First-principles data

According to r²SCAN, Fe5Co4Ge (C2/m) has an atomic volume of 11.6 Å³/atom.